Computed values

Q: What does DFT-r2SCAN give for Ca4Bi4O8IBr3 (Cm, No. 8) ((010) in-plane biaxial strain of -0.5%)?
A: The longest Ca–X distance (X = first-shell neighbor) is 2.336 angstrom and the perpendicular strain ε_⊥ along the (010) normal is 0.199 %.